Computed values

When Cr6Ge5NbSn [P-6m2, #187] is calculated with r2SCAN, the volume is 14 Å³ per atom.
We ran HSE06 on MoPtTi3(001) [Cmcm, #63] (film thickness 8.8 Å) and found that its theoretical band gap is 0.0 eV.
We ran HSE06 on cobalt incorporated on the copper sublattice in CuLa2Mg4Pt [Amm2, #38] (substitution level 1/4) (remark: doubtful: it includes the strain energy of another functional's geometry) and found that its substitution energy is 0.9 eV.
When InSrZn2(11-20) [R3m, #160] (film thickness 6.6 Å) is calculated with r2SCAN, the surface energy is 0.7 J/m².
We ran PET-OMat-S (machine-learned potential) on a neutral P interstitial in Ti5P3 [P63/mcm] (32-atom cell, P-rich) and found that its formation energy is -1.1 eV.
We ran WC on a neutral Rb vacancy (site 2 of 2) in Rb2Li4SbBi [Pmm2] (32-atom cell) (remark: doubtful) and found that its net spin moment of the cell is 0.339 μB and its largest spin moment on one atom is 0.051 μB.
When a film with its surfaces parallel to the (100) planes of PdSc2Si2 (roughly 13 angstroms thick, using the ordered phase's crystallographic axes, outermost scandium atoms replaced by magnesium) is calculated with rev-vdW-DF2, the density of states within about 0.2 eV of the Fermi level is 0.549 states/eV per atom.
When Ga substituting for Ge (next to 1 S) in Ge2STe [Pmc21] (1 in 16) is calculated with HSE06, the theoretical widest gap near the Fermi level is 0.442 eV and the theoretical gap between filled and empty levels is 0.000 eV.
When P2PdRb2(100) [Cmcm, #63] (film thickness 9.7 Å) is calculated with MACE-MPA-0 (machine-learned potential), the surface energy is 0.3 J/m².
We ran r²SCAN+D3(BJ)-ATM on Ga substituting for B in a sheet of BSe (1 in 32) (remark: doubtful: it includes the strain energy of another functional's geometry) and found that its substitution energy is 0.3 eV.
When a sheet of GeS is calculated with HSE06, the theoretical widest gap near the Fermi level is 3.289 eV and the theoretical gap between filled and empty levels is 3.289 eV.
We ran r2SCAN on Ca2MgRh3(10-10) [P63/mmc, #194] (film thickness 9.5 Å) and found that its work function is 3.0 eV.
We ran rSCAN on tetragonal BiOCl [P4/nmm] and found that its theoretical band gap is 3.0 eV. When it is measured, the band gap is 3.46 eV (298 K, indirect, optical absorption).
When Fe2O7P2(010) [C2/m, #12] (film thickness 4.0 Å) is calculated with PBEsol+DMFT, the largest lasting moment of a d shell in the paramagnet is 3.860 μB and the largest instantaneous moment of a d shell is 3.879 μB.
We ran PBEsol on AuPt5V4(110) [P4/mmm, #123] (film thickness 3.8 Å) and found that its work function is 4.9 eV.
When a neutral silver vacancy in AgO6V2 [P-1, #2] (calculated in a cell of 36 atoms) is calculated with PBEsol, the mean outward shift of the defect site's first shell of neighbours is 0.175 Å and the largest shift of a host atom is 0.254 Å.
We ran r2SCAN on palladium incorporated on the platinum sublattice in Al3AuPt2Zr3 [P31m, #157] (substitution level 1/6) and found that its lattice constant a is 6.849 Å, its lattice constant c is 3.997 Å, its mean distance from the doped site to its 9 nearest neighbours is 2.788 Å and its change in volume per atom is 0.005 %.
We ran PET-OMat-S (machine-learned potential) on a neutral bismuth vacancy in BiLaO3 [R-3, #148] (30-atom supercell, elemental reference states) and found that its formation energy is 4.0 eV.
We ran HSE06 on IrRhCoNi [R3m] and found that its theoretical band gap is 0.0 eV.
We ran PET-OMat-S (machine-learned potential) on Cd substituting for V in D022 VPt3 [I4/mmm] (1 in 8) and found that its substitution energy is 1.1 eV.
When a sheet of NpI3 [Cmcm] (3 layers) is calculated with rVV10, the cleavage energy is 0.3 J/m².
When a sheet of Ag2TcBr6 [R-3] (2 layers) is calculated with MS-B86bl, the density of states within about 0.2 eV of the Fermi level is 1.115 states/eV per atom.
When Hg4MgSeTe4 [Imm2, #44] is calculated with PBEsol, the volume is 33 Å³ per atom.
We ran HSEsol on AuLa2Si2Zn [P-6m2, #187] and found that its theoretical band gap is 0.0 eV.